First-principles data

When a (100)-oriented surface of tetragonal ZrTiSn (I4/mmm, no. 139) (5.9 Å film) is calculated with HISS, the calculated band gap is 0.0 eV.
When La2AuGe (Fm-3m) is calculated with HISS+SOC, the calculated band gap is 0.0 eV.
When a (100)-oriented film of CsAgBr2 (about 10 Å thick, with Au for the outermost Ag) is calculated with HSE06, the calculated band gap is 3.5 eV.
We ran HLE17 on a (110)-oriented surface of triclinic Au2GeBi2 (P-1, no. 2) (7.7 Å film) and found that its calculated band gap is 0.0 eV.